First-principles data

r2SCAN meta-GGA gives Cd1 Cu2 S3 Se1 Ti1 [P1] a computed E_gap of 0.8 eV.